First-principles data

Calculations on BeSO4 (I-4) with TPSS yield an electron effective mass m* of 0.62 m_e. Calculations on InGaO3 (Cm) (ε_[010] = +2%, uniaxial) with revPBE yield an electron effective mass m* of 0.19 m_e. With GGA-PBE, we obtain for Y2ScAlO6 (P4/mmm) (lattice parameters set to La2ScAlO6 values) an electron effective mass m* of 0.53 m_e. With r²SCAN, we obtain for La3Ti2N3O4 (I-4m2) an electron effective mass m* of 0.48 m_e. With GGA-PBE, we obtain for ordered Zr0.5Hf0.5O2 (P21/m) an electron effective mass m* of 1.90 m_e. Calculations on ScNbO4 (Cmmm) (on the lattice of YNbO4) with r²SCAN yield an electron effective mass m* of 0.96 m_e. With vdW-DF-cx, we obtain for Cs3Cl2Br (Immm) (-1.2% uniaxial strain along [100]) an electron effective mass m* of 0.39 m_e. Calculations on LuBi2FeO6 (R3) with GGA-PBE (remark: doubtful) yield an electron effective mass m* of 4.00 m_e. With GLLB-SC, we obtain for Hf3PtS8 (R-3m) an electron effective mass m* of 0.43 m_e. With GGA-PBEsol, we obtain for MgB2HfO6 (R-3) an electron effective mass m* of 1.88 m_e. Calculations on ordered Na0.5Li0.5NbO3 (R3) ((0001) plane strained biaxially by -2%) with r²SCAN yield an electron effective mass m* of 1.26 m_e. Calculations on ordered Mg0.5Cd0.5Te (P3m1) (+1.5% equibiaxial strain in (0001), other strain components zero) with GGA-PBEsol yield an electron effective mass m* of 0.11 m_e. With RPBE, we obtain for LiNbO3-type magnesium metasilicate ((0001) plane strained biaxially by +2.4%) an electron effective mass m* of 0.42 m_e. With r2SCAN+rVV10, we obtain for BaSnS2 (P21/c) (+2% [010] uniaxial strain, lateral dimensions fixed) an electron effective mass m* of 0.63 m_e. With DFT-LDA, we obtain for Sr3Ga2O5Cl2 (I4/mmm) an electron effective mass m* of 0.35 m_e. With GGA-PBE, we obtain for ordered Hg0.25Zn0.75S (P3m1) ((0001) plane strained biaxially by -1.5%) an electron effective mass m* of 0.13 m_e.